- Sc<sub>2</sub>CuIn (space group P4/mmm, tetragonal), at 1 GPa: HSE calculated band-gap energy 0.00 eV
- CsLiCdSe<sub>2</sub> (space group I-4m2, tetragonal): r²SCAN volume 28.8 Å³/atom
- Al<sub>6</sub>PAs<sub>2</sub>Sb<sub>3</sub> (space group P3m1, trigonal), +1.5% biaxial strain in the (0001) plane: PET-OMat-S (machine-learned potential) strain energy per atom 4.623 meV atom⁻¹, mean biaxial stress (tension positive) 1.833 GPa
- CdSnTe<sub>2</sub> (space group R-3m, rhombohedral): r²SCAN heat of formation -0.33 eV atom⁻¹
- FeNi<sub>5</sub> (space group P-6m2, hexagonal): revTPSS (remark: doubtful: it includes the strain energy of another functional's geometry) heat of formation 0.01 eV atom⁻¹
- Cu2ZnTiS4 (space group I-42m, no. 121): AM05 bulk modulus 80 GPa
- SrCaTe<sub>2</sub> (space group R-3m, rhombohedral): r²SCAN density 4.525 g/cm^3, mean nearest-neighbour distance 3.249 angstrom, a-axis length 4.630 angstrom, lattice parameter c 22.70 angstrom, smallest separation between any calcium atom and another atom 3.221 angstrom
- CaFeOS (space group Cmc2<sub>1</sub>, orthorhombic), on the lattice of CaCoOS: r²SCAN magnetic moment 0.00 Bohr magnetons per atom
- YIn (space group Pm-3m, cubic), on the lattice of YAg: GGA-PBEsol ρ(300 K) 27.4 uOhm cm
- rhombohedral perovskite BiAlO<sub>3</sub>, +1.6% biaxial strain in the (11-20) plane: GGA-PBEsol volume 11.3 Å³/atom
- CaBi (space group P63/mmc), +0.8% biaxial strain in the (0001) plane: HSE volume 35.3 Å³/atom
- hexagonal boron nitride, +1.2% shear strain between [11-20] and [0001]: LDA softest optical mode frequency at q = 0 (negative if unstable) 53.04 cm^-1
- lithium aluminum disulfide (space group I-42d, tetragonal): r²SCAN volume 19.8 Å³/atom
- TaNi<sub>6</sub>Tl (space group P4/mmm, tetragonal): GGA-PBEsol softest optical mode frequency at q = 0 (negative if unstable) 91.61 cm^-1
- Sn<sub>7</sub>Se<sub>5</sub>Te<sub>2</sub> (space group R-3m, rhombohedral), +6.75% shear strain between [11-20] and [0001]: HISS strain energy per atom 19.86 meV atom⁻¹, shear stress 3.302 GPa
- Au4S4I3Br (space group P1): rVV10 (remark: doubtful: it relaxed to a cell whose proportions differ from the given one's by over 8%) heat of formation -0.23 eV atom⁻¹
- CaAg<sub>3</sub>Ga<sub>2</sub> (space group Cmmm, orthorhombic), +2% biaxial strain in the (001) plane: GGA-PBEsol calculated band-gap energy 0.00 eV
- TaNbIr<sub>4</sub>Al<sub>6</sub> (space group I4/mmm, tetragonal): PET-OMat-S (machine-learned potential) volume 14.8 Å³/atom
- Ta<sub>3</sub>NbRu<sub>2</sub> (space group Amm2, orthorhombic): r²SCAN density of states within about 0.4 eV of the Fermi energy 0.790 states/eV per atom, highest Γ-point phonon frequency of the simulation cell 231.5 cm^-1, excess enthalpy over a mechanical mixture of I4/mmm Ta<sub>2</sub>Ru and I4/mmm Nb<sub>2</sub>Ru -1.218 meV atom⁻¹
- Ta<sub>2</sub>NbSe<sub>6</sub>H<sub>3</sub> (space group Cm, monoclinic): r2SCAN+D3(BJ) hole effective mass (harmonic mean over directions) 0.963 mₑ, highest Γ-point phonon frequency of the simulation cell 1295 cm^-1, excess enthalpy over a mechanical mixture of R3m TaSe<sub>2</sub>H and R3m NbSe<sub>2</sub>H -0.721 meV atom⁻¹
- NiAlGe (space group F-43m, cubic): r²SCAN (remark: without LO-TO splitting) top zone-centre optical mode 294 cm^-1
- La<sub>3</sub>P<sub>2</sub>S (space group C2/m, monoclinic): BEEF-vdW density of states within about 0.4 eV of the Fermi energy 0.365 states/eV per atom
- Cu<sub>2</sub>InBS<sub>4</sub> (space group I-4, tetragonal): r²SCAN volume 17.5 Å³/atom
- Ti<sub>2</sub>GeSi<sub>3</sub> (space group P4/mmm, tetragonal): HSE heat of formation -0.30 eV atom⁻¹
- TaB2F8 (space group C2/m): rVV10 softest optical mode frequency at q = 0 (negative if unstable) 47.99 cm^-1
- Sn<sub>2</sub>PtS<sub>4</sub>Se<sub>2</sub> (space group C2/m, monoclinic): r2SCAN+D3(BJ) shortest S nearest-neighbour distance 2.387 angstrom, distance from S to its farthest first-shell neighbor 2.591 angstrom
- PdNiP (space group P-62m, hexagonal): r²SCAN heat of formation -0.47 eV atom⁻¹
- Y<sub>2</sub>Ni<sub>2</sub>CSi<sub>2</sub> (space group C2/m, monoclinic), at 1.5 GPa: r²SCAN density of states within about 0.2 eV of the Fermi energy 0.597 states/eV per atom
- Sb2Te3 (space group Fdd2): SevenNet-0 (machine-learned potential) heat of formation -0.09 eV atom⁻¹ [experiment: Sb2Te3 (trigonal, R-3m): formation enthalpy -57 kJ/mol]
- ruthenium monophosphide (space group Cmcm, orthorhombic): LDA density of states within about 0.2 eV of the Fermi energy 0.491 states/eV per atom, Fermi velocity averaged over the Fermi surface 5.468 10⁵ m/s
- NbAgNi<sub>4</sub> (space group F-43m, cubic): HSE softest optical mode frequency at q = 0 (negative if unstable) 96.13 cm^-1
- Cu<sub>2</sub>HgSiSe<sub>2</sub>Te<sub>2</sub> (space group C2, monoclinic): PET-MAD-S 1.6 (machine-learned potential) softest optical mode frequency at q = 0 (negative if unstable) 38.19 cm^-1